Simulation summary

| compound | symmetry | case | method | average displacement of first-nearest-neighbor atoms away from the defect site [angstrom] | largest displacement magnitude among host-lattice atoms [angstrom] |
|---|---|---|---|---|---|
| ordered Ga0.25Al0.75P0.5As0.5 | Pm, monoclinic | P_Al^0 center (site 3 of 3), 32-atom supercell | DFT-PBE | 0.056 | 0.137 |
| ordered In0.75Ga0.25Te0.25Se0.75 | P3m1, trigonal | In_Te^0 center, 32-atom supercell | PBE+D3(BJ) | -0.080 | 0.089 |
| VW4Ge3Si7 | Cm, monoclinic | Va_Si^0 center (site 6 of 7), 30-atom supercell | DFT-PBEsol | -0.034 | 0.212 |
| In4TeSe2S | R3m | neutral Te vacancy, 32-atom cell | PBE+D3(BJ) | -0.340 | 0.357 |
| L12 ScPt3 | Pm-3m | neutral Sc vacancy, 32-atom cell | DFT-PBE | -0.038 | 0.038 |
| Ti2CN | R-3m, rhombohedral | v_C^0 center, 28-atom supercell | DFT-PBE | 0.111 | 0.114 |
| α-ditantalum carbide | P-3m1, trigonal | v_Ta^0 center, (0001)-oriented, in-plane biaxial strain of -1.5%, supercell size 27 atoms | DFT-PBEsol | 0.059 | 0.060 |
| indium gallium nitride In2GaN3 | P3m1, trigonal | v_N^0 center (site 2 of 6), 36-atom supercell | DFT (LDA) | -0.106 | 0.131 |
| iron diarsenide | Pnnm, orthorhombic | v_Fe^0 center, 24-atom supercell | DFT-PBEsol | -0.041 | 0.105 |
| Ti4GaC2Bi | P-6m2, hexagonal | v_Ga^0 center, 32-atom supercell | DFT-PBE | 0.006 | 0.083 |
| ordered BaHf0.5Zr0.5O3 | P4/mmm, tetragonal | Hf_Zr^0 center, 40-atom supercell | DFT-PBEsol | -0.013 | 0.016 |
| rocksalt titanium(III) nitride | Fm-3m, cubic | v_N^0 center, 32-atom supercell | DFT-PBE | 0.087 | 0.087 |
| Hf4C3N | R-3m, rhombohedral | N_C^0 center (site 1 of 2), 32-atom supercell | DFT-PBEsol | 0.009 | 0.026 |
| ordered AlP0.75As0.25 | Amm2, orthorhombic | v_P^0 center (site 1 of 2), 32-atom supercell | DFT-PBE | -0.137 | 0.628 |
| nickel molybdenum phosphide NiMoP2 | P63/mmc, hexagonal | Ni_Mo^0 center, 32-atom supercell | DFT-PBEsol | -0.054 | 0.068 |
| ordered Ga0.25Al0.75Sb0.5As0.5 | Pm, monoclinic | v_Sb^0 center (site 1 of 2), 32-atom supercell | DFT-r2SCAN | -0.178 | 0.615 |